Relaxed structures from a DFT study of interstitial H next to interstitial H in SnO (P4/nmm)

They can include metastable forms, forms that only their symmetry keeps from distorting, and reference structures, such as a clean host or a free molecule. Many lattices were held, and may come from another functional. Learned potentials proposed many of the starting structures, and made any amorphous part.

A supercell with the defect (2 H, 36 O and 36 Sn atoms), relaxed in r2SCAN:
74
Lattice="-3.8079 3.8079 -9.8774 11.4238 0 0 -3.8079 -11.4238 0" pbc="T T T"
O 0.954 -0.953 -9.873
Sn -6.662 -6.664 -9.015
Sn -2.887 -6.668 -8.788
Sn 0.982 -6.658 -8.789
Sn 4.767 -2.894 -8.792
Sn -2.859 0.996 -8.783
Sn -2.87 -2.854 -8.74
Sn 0.957 -2.863 -8.737
Sn 0.946 0.963 -8.74
Sn 4.764 0.956 -8.734
H 4.759 -6.673 -6.741
Sn -0.945 -8.564 -6.054
Sn -0.955 -4.762 -6.057
Sn 2.864 -0.972 -6.067
Sn 6.666 -0.951 -6.055
Sn -0.961 -0.941 -6.064
Sn -4.768 -8.558 -5.972
Sn 2.857 -8.561 -5.97
H 4.746 -6.67 -5.988
Sn 2.863 -4.763 -5.978
Sn 6.658 -4.777 -5.981
O -2.833 -8.575 -4.881
O 0.938 -8.574 -4.863
O -0.949 -6.659 -4.914
O -2.842 -4.765 -4.878
O 0.935 -4.745 -4.884
O -0.964 -2.844 -4.921
O 2.854 -2.848 -4.871
O 6.672 -2.846 -4.896
O 0.951 -0.956 -4.925
O 4.764 -0.961 -4.914
O 8.569 -0.945 -4.906
O -0.948 0.947 -4.876
O 2.856 0.934 -4.93
O 6.654 0.939 -4.873
O 4.753 -8.59 -4.769
O 2.825 -6.656 -4.777
O 6.685 -6.668 -4.766
O 4.768 -4.739 -4.776
Sn 0.968 0.935 -3.761
Sn -2.823 -6.664 -3.71
Sn 0.922 -6.655 -3.707
Sn -2.85 -2.85 -3.748
Sn 0.935 -2.843 -3.749
Sn 4.77 -2.831 -3.711
Sn 4.744 0.934 -3.746
Sn 8.563 0.924 -3.706
Sn 4.755 -6.659 -3.614
Sn -0.902 -8.53 -1.275
Sn 6.624 -8.525 -1.266
Sn 2.898 -0.995 -1.272
Sn 10.424 -0.993 -1.267
Sn 2.849 -8.561 -1.167
Sn 2.854 -4.763 -1.154
Sn 6.664 -4.751 -1.156
Sn -0.953 -4.75 -1.173
Sn 6.669 -0.955 -1.176
O -0.928 -10.476 -0.196
O 6.634 -10.465 -0.199
O -2.847 -8.545 -0.202
O 0.948 -0.979 -0.196
O -0.938 -6.662 -0.054
O 2.855 -10.466 -0.019
O 0.951 -8.562 -0.028
O 4.758 -8.553 -0.042
O 2.845 -6.66 -0.001
O 6.655 -6.669 -0.032
O 8.569 -4.77 -0.004
O 0.952 -4.741 -0.003
O 6.665 -2.858 -0.006
O 2.866 -2.85 -0.033
O 10.452 -2.85 -0.029
O 4.765 -0.963 -0.043
O 8.569 -0.959 -0.027

A supercell with the defect (2 H, 36 O and 36 Sn atoms), relaxed in HSE06:
74
Lattice="-3.8079 3.8079 -9.8774 11.4238 0 0 -3.8079 -11.4238 0" pbc="T T T"
O 0.953 -0.953 -9.871
Sn -6.664 -6.662 -9.012
Sn -2.883 -6.667 -8.792
Sn 0.979 -6.659 -8.794
Sn 4.767 -2.888 -8.795
Sn -2.859 0.992 -8.786
Sn -2.868 -2.854 -8.748
Sn 0.955 -2.862 -8.743
Sn 0.946 0.963 -8.746
Sn 4.763 0.956 -8.743
H 4.751 -6.671 -6.734
Sn -0.954 -4.761 -6.055
Sn 2.863 -0.971 -6.063
Sn 6.667 -0.95 -6.053
Sn -0.959 -0.942 -6.057
Sn -4.769 -8.557 -5.963
Sn -0.948 -8.564 -6.05
Sn 2.861 -8.562 -5.968
H 4.74 -6.669 -5.98
Sn 2.867 -4.765 -5.978
Sn 6.655 -4.78 -5.977
O -2.833 -8.576 -4.881
O 0.939 -8.575 -4.871
O -0.948 -6.659 -4.918
O -2.843 -4.765 -4.885
O 0.938 -4.746 -4.892
O -0.963 -2.846 -4.923
O 2.856 -2.849 -4.878
O 6.672 -2.847 -4.903
O 0.952 -0.956 -4.926
O 4.763 -0.96 -4.921
O 8.57 -0.947 -4.911
O -0.946 0.946 -4.876
O 2.855 0.934 -4.931
O 6.655 0.939 -4.877
O 4.754 -8.594 -4.767
O 2.826 -6.657 -4.783
O 6.686 -6.67 -4.763
O 4.768 -4.74 -4.777
Sn -2.851 -2.851 -3.761
Sn 0.938 -2.846 -3.761
Sn 0.969 0.934 -3.769
Sn 4.745 0.934 -3.759
Sn -2.822 -6.662 -3.719
Sn 0.924 -6.657 -3.721
Sn 4.77 -2.831 -3.724
Sn 8.563 0.922 -3.715
Sn 4.754 -6.66 -3.621
Sn -0.905 -8.53 -1.261
Sn 6.625 -8.524 -1.251
Sn 2.895 -0.992 -1.258
Sn 10.426 -0.993 -1.254
Sn 2.85 -8.561 -1.159
Sn -0.952 -4.75 -1.166
Sn 6.667 -0.955 -1.169
Sn 2.855 -4.761 -1.146
Sn 6.663 -4.751 -1.147
O -0.93 -10.474 -0.184
O 6.634 -10.464 -0.192
O -2.849 -8.544 -0.191
O 0.947 -0.978 -0.185
O 2.857 -10.466 -0.02
O 0.952 -8.562 -0.028
O 4.757 -8.553 -0.039
O -0.937 -6.66 -0.049
O 2.846 -6.659 -0.001
O 6.654 -6.667 -0.027
O 8.568 -4.769 -0.007
O 0.954 -4.742 -0.005
O 6.664 -2.858 -0.006
O 10.453 -2.851 -0.027
O 2.867 -2.849 -0.03
O 4.765 -0.961 -0.04
O 8.568 -0.96 -0.027

A supercell with the defect (2 H, 36 O and 36 Sn atoms), relaxed in PBEsol:
74
Lattice="-3.8079 3.8079 -9.8774 11.4238 0 0 -3.8079 -11.4238 0" pbc="T T T"
O 0.955 -0.955 -9.87
Sn -6.662 -6.665 -9.007
Sn -2.888 -6.669 -8.781
Sn 0.982 -6.659 -8.779
Sn 4.769 -2.892 -8.783
Sn -2.856 0.995 -8.775
Sn -2.869 -2.853 -8.734
Sn 0.957 -2.863 -8.727
Sn 0.946 0.963 -8.733
Sn 4.761 0.954 -8.727
H 4.751 -6.671 -6.744
Sn -0.947 -8.564 -6.065
Sn -0.953 -4.759 -6.068
Sn 2.862 -0.972 -6.076
Sn -0.96 -0.941 -6.072
Sn 6.667 -0.947 -6.068
Sn -4.774 -8.551 -5.975
Sn 2.862 -8.557 -5.978
H 4.736 -6.668 -5.964
Sn 2.87 -4.766 -5.985
Sn 6.65 -4.784 -5.988
O -2.833 -8.572 -4.88
O 0.939 -8.574 -4.867
O -0.949 -6.657 -4.919
O -2.843 -4.766 -4.884
O 0.939 -4.746 -4.887
O -0.965 -2.846 -4.922
O 2.856 -2.847 -4.873
O 6.668 -2.846 -4.905
O 0.952 -0.956 -4.924
O 4.765 -0.957 -4.92
O 8.57 -0.947 -4.909
O -0.95 0.947 -4.877
O 2.853 0.936 -4.933
O 6.655 0.94 -4.875
O 4.754 -8.59 -4.762
O 2.826 -6.656 -4.777
O 6.683 -6.668 -4.758
O 4.767 -4.74 -4.768
Sn 0.967 0.937 -3.754
Sn -2.819 -6.662 -3.702
Sn 0.92 -6.655 -3.702
Sn -2.854 -2.853 -3.745
Sn 0.937 -2.844 -3.743
Sn 4.772 -2.825 -3.706
Sn 4.744 0.935 -3.741
Sn 8.562 0.919 -3.697
Sn 4.752 -6.66 -3.598
Sn -0.901 -8.528 -1.283
Sn 6.624 -8.524 -1.271
Sn 2.899 -0.996 -1.282
Sn 10.423 -0.998 -1.273
Sn 2.851 -8.562 -1.174
Sn 2.858 -4.764 -1.163
Sn 6.665 -4.754 -1.164
Sn -0.951 -4.748 -1.183
Sn 6.67 -0.954 -1.184
O -0.928 -10.476 -0.197
O 6.632 -10.467 -0.199
O -2.846 -8.544 -0.198
O 0.949 -0.983 -0.195
O -0.938 -6.659 -0.054
O 2.856 -10.466 -0.019
O 0.951 -8.562 -0.027
O 4.76 -8.554 -0.038
O 2.846 -6.661 -0.001
O 6.655 -6.669 -0.027
O 8.569 -4.769 -0.007
O 0.956 -4.742 -0.006
O 2.868 -2.85 -0.035
O 6.663 -2.858 -0.009
O 10.452 -2.852 -0.026
O 4.766 -0.962 -0.043
O 8.569 -0.962 -0.023

A supercell with the defect (2 H, 36 O and 36 Sn atoms), relaxed in RPBE:
74
Lattice="-3.8079 3.8079 -9.8774 11.4238 0 0 -3.8079 -11.4238 0" pbc="T T T"
O -0.948 -6.657 -9.856
O -2.864 -4.764 -9.869
O -0.972 -2.854 -9.871
O 2.846 -2.868 -9.868
O 4.757 -0.972 -9.867
O -2.85 -0.921 -9.858
O 6.633 0.952 -9.873
O 4.766 2.851 -9.858
O 0.952 -0.956 -9.842
Sn -6.667 -6.669 -8.995
Sn -2.895 -6.68 -8.733
Sn 0.993 -6.647 -8.734
Sn 0.948 -2.869 -8.684
Sn 4.774 -2.9 -8.736
Sn -2.868 -2.85 -8.689
Sn 4.755 0.944 -8.678
Sn -2.861 1.005 -8.725
Sn 0.954 0.969 -8.691
H 4.76 -6.665 -6.736
Sn -0.935 -8.557 -6.105
Sn -0.956 -4.76 -6.112
Sn 2.859 -0.983 -6.122
Sn -0.963 -0.941 -6.109
Sn 6.674 -0.94 -6.116
Sn -4.768 -8.554 -6.022
Sn 2.849 -8.566 -6.018
H 4.741 -6.666 -5.981
Sn 2.869 -4.751 -6.027
Sn 6.655 -4.788 -6.033
O 4.767 -0.963 -4.956
O 2.852 0.927 -4.967
O -2.822 -8.566 -4.904
O 0.935 -8.577 -4.862
O -0.939 -6.651 -4.931
O -2.849 -4.777 -4.901
O 0.937 -4.734 -4.912
O -0.977 -2.85 -4.941
O 2.859 -2.845 -4.87
O 6.678 -2.843 -4.943
O 0.945 -0.964 -4.939
O 8.572 -0.938 -4.917
O 6.65 0.937 -4.88
O -0.943 0.955 -4.893
O 4.744 -8.592 -4.789
O 6.678 -6.678 -4.766
O 2.821 -6.65 -4.806
O 4.773 -4.738 -4.778
Sn 0.973 0.938 -3.752
Sn -2.817 -6.664 -3.692
Sn 0.925 -6.643 -3.692
Sn -2.86 -2.856 -3.739
Sn 0.929 -2.845 -3.729
Sn 4.785 -2.821 -3.701
Sn 4.737 0.922 -3.733
Sn 8.562 0.927 -3.687
Sn 4.747 -6.661 -3.591
Sn -0.89 -8.526 -1.292
Sn 6.626 -8.512 -1.288
Sn 2.9 -1.007 -1.298
Sn 10.41 -1.008 -1.282
Sn 2.841 -8.571 -1.177
Sn 2.856 -4.755 -1.162
Sn 6.663 -4.762 -1.166
Sn -0.95 -4.746 -1.186
Sn 6.682 -0.945 -1.186
O -0.931 -10.488 -0.199
O 6.631 -10.459 -0.213
O -2.837 -8.536 -0.195
O 0.938 -0.993 -0.201
O 4.756 -8.55 -0.034
O -0.927 -6.655 -0.036
O 6.669 -2.859 -0.004
O 2.873 -2.84 0
O 4.773 -0.961 -0.037
